B2 RhY (111) [#221] by r2SCAN -> electron work function 3.28 eV
Be₂OsNi₂Pa (131) [#65], no spin by LDA -> electron work function 4.55 eV
HfPa₂SiN₂ (101̄0) [#194] by r2SCAN -> electron work function 2.69 eV
Ga₂Ta₅N (114) [#139] by r2SCAN -> electron work function 4.02 eV
IrOsEr₂ (102) [#123] by r2SCAN -> electron work function 4.04 eV
C15 Pt₂Er (100) by r2SCAN -> electron work function 3.72 eV
Ti₃P (100) [#86] by r2SCAN -> electron work function 3.55 eV
HfTi3O [Pm-3m], (111) surface by PBEsol -> electron work function 4.30 eV
Pd₃P (111) [#62] by r2SCAN -> electron work function 4.75 eV
Rh₂CoFe₄Mn (114) [#129] by r2SCAN -> electron work function 4.63 eV
SnInPt₃ (0001) [#166] by r2SCAN -> electron work function 4.64 eV
HfTa3N6 [P21/m], (20-1) surface by r2SCAN -> electron work function 4.00 eV
NiCo₃ (001) [#51] by r2SCAN -> electron work function 4.78 eV
Zr3P [Cmcm], (112) surface by r2SCAN -> electron work function 3.76 eV
Be₃Ni₂Zr (201) [#65], no spin by r2SCAN -> electron work function 4.51 eV
SnInRh₃ (0001) [#166] by r2SCAN -> electron work function 4.24 eV